Simulation summary

Calculations on MoCoB (Pnma, #62) with DFT-PBE yield a bulk elastic modulus of 309 GPa.

Calculations on BaMnRuSb2 (P4/nmm, #129) with DFT (r2SCAN) yield a bulk elastic modulus of 51 GPa.